Calculated properties

Q: What does r2SCAN give for YAg3Se3 (R-3)?
A: The ε∞ is 8.23, the ionic dielectric constant is 8.89, the optical refractive index is 2.87, the birefringence δ is 0.220, the sub-bandgap reflectance is 0.233 and the αel is 28.1 Å³ per formula unit.

Q: What does r²SCAN and r²SCAN+rVV10 give for BaHI (P4/nmm)?
A: The ε∞ is 4.23, the ionic dielectric constant is 4.87, the optical refractive index is 2.06, the birefringence δ is 0.001, the sub-bandgap reflectance is 0.120 and the αel is 10.6 Å³ per formula unit.

Task: estimate the r2SCAN result for Al2Ge2O7 (C2/c).
Answer: ε∞ 2.96, ionic dielectric constant 4.44, optical refractive index 1.72, birefringence δ 0.022, sub-bandgap reflectance 0.070 and αel 11.9 Å³ per formula unit

Task: estimate the HSE06 result for Li2In2SiS6 (Cc).
Answer: ε∞ 4.57, optical refractive index 2.14, birefringence δ 0.144, sub-bandgap reflectance 0.131 and αel 31.9 Å³ per formula unit

Q: What does HSE06 give for Ti2Fe3As2 (R3m)?
A: The ε∞ is 21.6, the optical refractive index is 4.64, the birefringence δ is 0.146, the sub-bandgap reflectance is 0.417 and the αel is 18.7 Å³ per formula unit.

Task: estimate the HSE06 result for Cu3Mo2O9 (Pnma).
Answer: ε∞ 3.79, optical refractive index 1.95, birefringence δ 0.115, sub-bandgap reflectance 0.103 and αel 22.3 Å³ per formula unit

Q: What does r²SCAN and r²SCAN+rVV10 give for Tl3PbBr5 (P2_12_12_1)?
A: The ε∞ is 5.27, the ionic dielectric constant is 18.5, the optical refractive index is 2.30, the birefringence δ is 0.023, the sub-bandgap reflectance is 0.155 and the αel is 40.7 Å³ per formula unit.

Q: What does HSE06 give for CaScF5 (C2/c)?
A: The ε∞ is 2.02, the optical refractive index is 1.42, the birefringence δ is 0.032, the sub-bandgap reflectance is 0.030 and the αel is 6.54 Å³ per formula unit.

Q: What does r²SCAN+U and HSE06 give for AlCrMoO6 (P4_2nm)?
A: The ε∞ is 5.64, the ionic dielectric constant is 16.3, the optical refractive index is 2.37, the birefringence δ is 0.110, the sub-bandgap reflectance is 0.166 and the αel is 13.0 Å³ per formula unit.

Q: What does HSE06 give for InGaVF6 (P312)?
A: The ε∞ is 2.46, the optical refractive index is 1.57, the birefringence δ is 0.002, the sub-bandgap reflectance is 0.049 and the αel is 11.5 Å³ per formula unit.

Q: What does HSE06 give for Cs3Er2I9 (P6_3/mmc)?
A: The ε∞ is 3.52, the optical refractive index is 1.88, the birefringence δ is 0.012, the sub-bandgap reflectance is 0.093 and the αel is 68.4 Å³ per formula unit.

Q: What does HSE06 give for beta-Li2BeSiO4?
A: The ε∞ is 2.63, the optical refractive index is 1.62, the birefringence δ is 0.015, the sub-bandgap reflectance is 0.056 and the αel is 5.90 Å³ per formula unit.
In the lab, it shows a refractive index of 1.633 (liberite, at 589 nm, middle principal value).

Task: estimate the HSE06 result for GdTaO4 (P2/c).
Answer: ε∞ 4.16, optical refractive index 2.04, birefringence δ 0.096, sub-bandgap reflectance 0.117 and αel 9.28 Å³ per formula unit

Q: What does r2SCAN give for Sr2BiInO6 (P2_1/c)?
A: The ε∞ is 4.80, the ionic dielectric constant is 12.3, the optical refractive index is 2.19, the birefringence δ is 0.011, the sub-bandgap reflectance is 0.139 and the αel is 19.0 Å³ per formula unit.

Q: What does HSE06 give for La2SeS2 (Immm)?
A: The ε∞ is 5.00, the optical refractive index is 2.24, the birefringence δ is 0.125, the sub-bandgap reflectance is 0.146 and the αel is 22.5 Å³ per formula unit.

Task: estimate the HSE06 result for NaZn(CO3)(OH) (Pc).
Answer: ε∞ 2.49, optical refractive index 1.58, birefringence δ 0.104, sub-bandgap reflectance 0.050 and αel 6.65 Å³ per formula unit